1. VB2F8 in C2/m: LDA maximum local spin moment 2.677 Bohr magnetons
2. CuZn2Al in I4/mmm, (100) surface, 7.5 Å film: LDA (remark: doubtful) density of electronic states g(E) within roughly 0.2 eV on either side of the Fermi level 0.432 states/eV per atom
3. K3LaF6 in C2/m: HSE06 calculated widest gap in the density of states around E_F 7.923 eV, calculated HOMO-LUMO gap 7.923 eV
4. Sr2GaAl7 in P-4m2, Li incorporated on the Ga sublattice (LiGa), 1 in every 4 substituted: r2SCAN lattice parameter along the a axis 4.441 Å, c lattice constant 11.21 Å, average distance from the dopant site to its 4 nearest neighbors 2.678 Å, change in average atomic volume 0.034 %